Simulation summary

hydroxylated α-cristobalite SiO$_2$(101) with 4.9 single silanols per nm², reaction O-WCl4* + NH3 → O-WCl3(NH2)* + HCl (co-reactant's ligand exchange; following O-H* + WCl5 → O-WCl4* + HCl; the grafted W is bonded to one O and one OH of the surface), 1.63 nm² cell
functional: HSE06-D3(BJ)//r2SCAN+rVV10 with a ωB97M-V cluster correction
remark: not checked against measurements
energy of adsorption before reaction, with negative values for bound states: -1.67 eV
energy of the separated products relative to the separated reactants: 0.06 eV
E$_{rxn}$ with the gaseous product still adsorbed, relative to the separated reactants: -0.40 eV
desorption energy of the gaseous product: 0.46 eV